Calculated properties

Formula & Symmetry & Case & Functional & Remark & Result & experiment \\
\hline
MnNi$_{6}$Ga & P4/mmm & - & r2SCAN & - & electronic DOS in a window of about ±0.4 eV centered on the Fermi energy 0.624 states/eV per atom; spin polarisation near the Fermi level -31.92 %; largest local magnetic moment (spin contribution) 3.609 μB & - \\
BaPdGa & P2$_{1}$3 & - & SevenNet-0 (machine-learned potential) & - & polycrystalline longitudinal sound velocity 2.910 km/s; polycrystalline transverse sound velocity 1.006 km/s; Debye temperature Θ$_{D}$ from the average sound velocity 112.6 K & - \\
NdTe$_{2}$ & P4/nmm & - & PBEsol & - & unit-cell edge length a 4.419 angstrom; cell length c 9.013 angstrom; ρ 7.539 g/cm³; mean nearest-neighbour distance 3.190 angstrom; Nd–neighbour distance averaged over the 9 closest atoms 3.273 angstrom & a = 4.377, c = 9.06 Å (Cu2Sb type) \\
Ag4Zn & C2/m & (001) surface, 9.0 Å film & PBEsol & - & vacuum work function 4.22 eV & - \\
SrS$_{2}$O$_{6}$ & - & Cl substitutional on S ($\mathrm{Cl_{S}}$) in a sheet, 25% Cl substitution & HLE16 & doubtful & electron affinity 7.12 eV & - \\
ScHf$_{2}$Al$_{9}$ & P4/mmm & Pb substitutional on Al ($\mathrm{Pb_{Al}}$) (site 4 of 4), 1/36 substitution & r2SCAN+SOC & - & electronic DOS in a window of about ±0.4 eV centered on the Fermi energy 0.368 states/eV per atom & - \\
(100)-oriented AuGaSe$_{2}$ surface & Pna2$_{1}$ & thickness t = 10.1 Å & HSE06 & - & E$_{vac}$ − E$_{VBM}$ 5.89 eV & - \\
MgAl$_{4}$O$_{7}$ & C2/c & neutral Mg self-interstitial ($\mathrm{Mg_{i}}$), 48-site supercell, all Δμ = 0 relative to the elemental phases & r2SCAN & - & formation energy 3.46 eV & - \\
La$_{3}$ScPd$_{12}$ & P4/mmm & neutral Pd-site vacancy ($\mathrm{V_{Pd}}$) (site 3 of 5), 32-atom simulation cell & PBEsol & - & electronic DOS in a window of about ±0.4 eV centered on the Fermi energy 0.403 states/eV per atom & - \\
CrCu$_{7}$ & Fm-3m & neutral Cu-on-Cr antisite ($\mathrm{Cu_{Cr}}$), 32-atom simulation cell & r2SCAN & - & avg. 1NN radial relaxation around the defect (+ outward, − inward) -0.030 angstrom; greatest distance moved by any host atom 0.030 angstrom & - \\
NbS2Br2 & C2/m & sheet, 1 layer & r2SCAN+D3(BJ) & - & E$_{vac}$ − E$_{VBM}$ 5.89 eV & - \\
Ca$_{3}$FeO$_{4}$ & Pm-3m & - & HSEsol & doubtful: the run may have ended in a false, metastable or unconverged electronic or spin state & theoretical band gap 0.00 eV & - \\
Hf2Zn3Ga & Fmmm & In substituting for Zn (site 2 of 2), 1 in 18 & r2SCAN+SOC & doubtful: it includes the strain energy of another functional's geometry & substitution energy E$_{sub}$ 0.50 eV & - \\
HfAuCuIn & F-43m & - & PBEsol & - & enthalpy of formation -0.30 eV/atom & - \\
WPt3 & P63/mmc & Nb substituting for W, 1 in 6 & r2SCAN & - & unit-cell edge length a 5.528 angstrom; cell length c 4.637 angstrom; average bond length at the dopant site (12 nearest neighbors) 2.790 angstrom; per-atom volume change ΔV/V$_{0}$ 0.397 % & - \\
Hf$_{2}$NiSi$_{2}$ & C2/m & neutral H in an interstitial position ($\mathrm{H_{i}}$), 30-atom simulation cell & PBEsol & doubtful: the average over energy may be far from the value at the Fermi level itself, and can even change the other way & electronic DOS in a window of about ±0.4 eV centered on the Fermi energy 0.476 states/eV per atom & - \\